Simulation summary

[PBEsol] Hf2TaNbCr2N6 [C2]: mixing energy relative to HfNbCrN3 and HfTaCrN3 in the C2/m structure = -2.383 meV per atom, Poisson's ratio (Voigt–Reuss–Hill average) = 0.284, polycrystalline longitudinal sound velocity = 6.512 km s⁻¹, aggregate shear-wave velocity V_S = 3.575 km s⁻¹, θ_D from elastic constants = 546.1 K